DFT results

Mo(110)/amorphous Al₂O₃/Mo(110) with an excess of 6.2 O atoms nm⁻², Al atom (bonded to 4 O at 1.77 to 1.88 Å; 2.6 Å from the defect's centre; 2.5 Å into the amorphous Al2O3 from the electrode's outer plane) at H on O's site (1.0 Å outside the electrode's outer plane) in a stack by LAK ΔSCF on r2SCAN geometries (remark: atoms' shifts narrowly missed their lab check; one small model of the interface; the stack has a lower, rebuilt form; the oxide's binding energies are probably too high) → core-level Al 2p binding energy (from the Fermi level, calibrated to one measured line) 74.42 eV
amorphous Al2O3 between TaN(001) electrodes, Al atom (bonded to 6 O at 1.85 to 2.18 Å; 3.8 Å into the amorphous Al2O3 from the electrode's outer plane) in a stack by LAK ΔSCF on r2SCAN geometries (remark: atoms' shifts narrowly missed their lab check; one small model of the interface; the stack has a lower, rebuilt form; the oxide's binding energies are probably too high) → core-level Al 2p binding energy (from the Fermi level, calibrated to one measured line) 76.08 eV